First-principles data

PET-MAD-S 1.6 (machine-learned potential) gives the Y2Pd6B (0001) surface (space group No. 166) (13.9-Å-thick slab) (remark: doubtful) a surface formation energy of 1.34 J/m2.
SevenNet-0 (machine-learned potential) predicts that the MnPd4Al5 (110) surface (space group No. 123) (4.3-Å-thick slab) has a surface formation energy of 1.31 J/m2.
DFT (r2SCAN) predicts that the CsSrSbBr6 (11-20) surface (space group No. 149) (3.8-Å-thick slab) has a surface formation energy of 0.19 J/m2.
DFT (r2SCAN) gives the Zr3Se (100) surface (space group No. 82) (11.0-Å-thick slab) a surface formation energy of 1.68 J/m2.
vdW-DF2 gives the MnNi3 (100) surface (space group No. 139) (3.5-Å-thick slab) (remark: not the ground state; doubtful: it includes the strain energy of another functional's geometry) a surface formation energy of 1.80 J/m2.
DFT (r2SCAN) predicts that the Mg2Cd3SSe4 (11-20) surface (space group No. 160) (6.3-Å-thick slab) has a surface formation energy of 0.46 J/m2.
r2SCAN+D3(BJ)-ATM predicts that the (100) surface of ZnIn2GeN4 (space group I-42m) (9.5 Å film) (remark: doubtful: it includes the strain energy of another functional's geometry) has a surface formation energy of 2.68 J/m2.
MEAM (force field) gives the Co3Ni (11-20) surface (space group No. 166) (6.1-Å-thick slab) a surface formation energy of 2.04 J/m2.
HISS gives the Cu2SiSe3 (100) surface (space group No. 36) (5.7-Å-thick slab) (remark: doubtful: it includes the strain energy of another functional's geometry) a surface formation energy of 0.20 J/m2.
MS-B86bl predicts that the B11 TiAu (100) surface (9.9-Å-thick slab) (remark: doubtful: it includes the strain energy of another functional's geometry) has a surface formation energy of 1.96 J/m2.
r2SCAN+D3(BJ) gives the BaCuSb (11-20) surface (space group No. 194) (9.1-Å-thick slab) a surface formation energy of 0.85 J/m2.
r2SCAN+SOC gives the (11-20) surface of In5P4As (space group R-3m) (3.9 Å film) (remark: doubtful: it includes the strain energy of another functional's geometry) a surface formation energy of 0.52 J/m2.